Simulation summary

HSE06 gives cubic Au2 Ba1 F12 (P-43m) a calculated minimum direct energy gap of 3.58 eV, a calculated band gap with SOC of 3.40 eV and a calculated SOC-corrected minimum direct gap of 3.40 eV.